Within transition-state theory on optB88-vdW//r2SCAN+rVV10, the reaction Mo(NtBu)2(NMe2)* + H2 → MoH(NtBu)2* + HNMe2 on amorphous Al2O3 with 7.2 OH per nm², carrying the product of O-H* + Mo(NtBu)2(NMe2)2 → O-Mo(NtBu)2(NMe2)* + HNMe2 (2.22 nm² cell, gas at 10 Pa) (remark: not checked against measurements; one patch of a glass that a learned potential made; the precursor's own reaction is doubtful; the slab has a lower form) is found to have an Arrhenius activation energy referenced to the adsorbed state at 250 °C of 1.33 eV, a log k (base 10, k in s⁻¹) for the surface reaction from the adsorbed state at 250 °C of -2.3, a log10 of the reverse rate constant in s⁻¹ at 250 °C of 4.2, an Arrhenius desorption energy E_des of the gaseous product, T = 250 °C of 1.13 eV, a decadic logarithm of the rate constant for release of the gaseous product from the surface in s⁻¹ at 250 °C of 7.4 and a log10 of the fraction of impinging molecules that react at 250 °C of -15.3.
The reaction [C2F3O2]* + Mo(CO)6 → [C2F3O2]Mo(CO)5* + CO at a full inhibitor layer of CF3COOH (bound by CF3COOH + OH* → C2O2F3* + H2O; 3.4 per nm²) on amorphous SiO₂ with 4.1×10¹⁴ OH/cm² (1.45 nm² slab cell, gas phase at 10 Pa) was studied in transition-state theory on rev-vdW-DF2//r2SCAN+rVV10 (remark: not checked against measurements; an unconfirmed saddle; one patch of a glass that a learned potential made; the slab has a lower form; with estimated vibrations), where its Arrhenius activation energy referenced to the adsorbed state at 250 °C equals 1.44 eV, its log k (base 10, k in s⁻¹) for the surface reaction from the adsorbed state at 250 °C equals -1.1, its log10 of the reverse rate constant in s⁻¹ at 250 °C equals 8.5 and its log10 of the fraction of impinging molecules that react at 250 °C equals -14.4.
Within transition-state theory on rev-vdW-DF2//r2SCAN+rVV10, the reaction [C3H4F3S]* + MoO2Cl2 → Cl* + [C3H4F3S]MoO2Cl at a full inhibitor layer of CF3C2H4SH (bound by CF3C2H4SH + NH2* → C3H4SF3* + NH3; 3.4 per nm²) on amorphous Si₃N₄ surface with 4.3 NH₂ nm⁻² and 4.3 NH nm⁻² (1.16 nm² slab cell, gas phase at 10 Pa) (remark: not checked against measurements; from a constrained structure, not a true saddle; its edge-sharing tetrahedra may be unusually reactive; one patch of a glass that a learned potential made; the slab has a lower form; the true top may be higher; with estimated vibrations) is found to have an Arrhenius activation energy referenced to the adsorbed state at 400 °C of 0.38 eV, a log k (base 10, k in s⁻¹) for the surface reaction from the adsorbed state at 400 °C of 9.5, a log10 of the reverse rate constant in s⁻¹ at 400 °C of 9.1 and a log10 of the fraction of impinging molecules that react at 400 °C of -5.0.
The reaction SiMe2(nOct)(NMe2) → C12H28NSi* + H* (by C-H scission; SiMe2(nOct)(NMe2) = (dimethylamino)dimethyl(octyl)silane) on bare Ru(0001) (1.57 nm² cell, gas at 10 Pa) was studied in transition-state theory on r2SCAN+rVV10 (remark: this method missed its lab check on sticking probabilities; crowded by its periodic images), where its Arrhenius activation energy referenced to the adsorbed state at 250 °C equals 0.18 eV, its log10(A / s⁻¹) for the reaction from the adsorbed state at 250 °C equals 12.2, its log k (base 10, k in s⁻¹) for the surface reaction from the adsorbed state at 250 °C equals 10.4, its log10 of the reverse rate constant in s⁻¹ at 250 °C equals 5.5 and its log10 of the fraction of impinging molecules that react at 250 °C equals 0.0.
The reaction O-H* + Ru(EtCp)2 → O-Ru(EtCp)* + EtCpH (Ru(EtCp)2 = bis(ethylcyclopentadienyl)ruthenium) on amorphous HfO₂ with 6.7×10¹⁴ OH/cm² (1.19 nm² slab cell, gas phase at 10 Pa) was studied in transition-state theory on r2SCAN+rVV10 (remark: this method missed its lab check on sticking probabilities; crowded by its periodic images; one patch of a glass that a learned potential made), where its Arrhenius activation energy referenced to the adsorbed state at 250 °C equals 2.02 eV, its log10(A / s⁻¹) for the reaction from the adsorbed state at 250 °C equals 11.8 and its log k (base 10, k in s⁻¹) for the surface reaction from the adsorbed state at 250 °C equals -7.6.
Within transition-state theory on rev-vdW-DF2//r2SCAN+rVV10, the reaction [I]* + HfCl4 → Cl* + [I]HfCl3* at a full inhibitor layer of iodoethane (bound by EtI → C2H4* + I* + ½ H2; 2.7 per nm²), less one molecule per cell, on W (110), bare (1.48 nm² slab cell, gas phase at 10 Pa) (remark: not checked against measurements; the reference layer relaxed to a lower form; with estimated vibrations) is found to have an Arrhenius activation energy referenced to the adsorbed state at 250 °C of 0.41 eV, a log k (base 10, k in s⁻¹) for the surface reaction from the adsorbed state at 250 °C of 9.2, a log10 of the reverse rate constant in s⁻¹ at 250 °C of 6.2 and a base-10 logarithm of the per-site forward rate in s⁻¹ at 250 °C, assuming no reverse reaction of 4.1.
The reaction Hf(NMe2)4 → C8H23HfN4* + H* (by C-H scission; Hf(NMe2)4 = tetrakis(dimethylamido)hafnium) at a full inhibitor layer of 3-hexyne (bound by hexyne → C6H9* + ½ H2; 2.7 per nm²) on Cu (111), bare (1.48 nm² slab cell, gas phase at 10 Pa) was studied in transition-state theory on r2SCAN+rVV10 (remark: not checked against measurements; an unconfirmed saddle; the inhibitors move aside, over an unknown barrier; with estimated vibrations), where its Arrhenius activation energy referenced to the adsorbed state at 250 °C equals 1.47 eV, its log10(A / s⁻¹) for the reaction from the adsorbed state at 250 °C equals 9.9, its log k (base 10, k in s⁻¹) for the surface reaction from the adsorbed state at 250 °C equals -4.2 and its log10 of the fraction of impinging molecules that react at 250 °C equals -17.9.